First-principles data

At the r2SCAN level, the point defect H(i)[0] in Al4Co3Rh in P4/mmm (calculated in a cell of 32 atoms) (remark: doubtful) shows a maximum host-atom displacement Δr_max of 0.090 Å.

At the r2SCAN level, the point defect V(Ir)[0] in Ga9Ir2Ba in P6/mmm (calculated in a cell of 24 atoms) shows a maximum host-atom displacement Δr_max of 0.221 Å.

At the PBEsol level, a neutral O interstitial in MnNi6Zn in P-6m2 (24-atom cell) shows a maximum host-atom displacement Δr_max of 0.133 Å.

According to r2SCAN, a neutral As interstitial in In3GaAs4 in Pm (32-atom cell) has a maximum host-atom displacement Δr_max of 1.214 Å.

At the r2SCAN level, a neutral Zn interstitial in MgCdZnO3 in P63mc (48-atom cell) (remark: doubtful: the result may have an error that comes from the set-up or the analysis) shows a maximum host-atom displacement Δr_max of 2.231 Å.

At the r2SCAN level, the point defect Rb(i)[0] in hexagonal rubidium hexafluorogermanate in P6_3mc (calculated in a cell of 36 atoms) shows a maximum host-atom displacement Δr_max of 1.059 Å.

At the r2SCAN level, a neutral O interstitial in V3Pd4 in P6/mmm (28-atom cell) shows a maximum host-atom displacement Δr_max of 0.484 Å.

At the r2SCAN level, the point defect V(O)[0] (site 2 of 4) in Nb2LuLaO8 in P2 (calculated in a cell of 24 atoms) shows a maximum host-atom displacement Δr_max of 0.159 Å.